{"formula": "LaFe2BiO6", "sg": "R-3", "xc": "PET-OMat-S (machine-learned potential)", "remark": "not the ground state", "second-order elastic constant C44 [GPa]": 37.81, "Hill-averaged Poisson ratio": 0.329, "longitudinal sound speed in the polycrystalline material [km/s]": 5.510, "transverse sound velocity v_t of the polycrystalline aggregate [km/s]": 2.780, "elastic Debye temperature θ_D [K]": 372.9}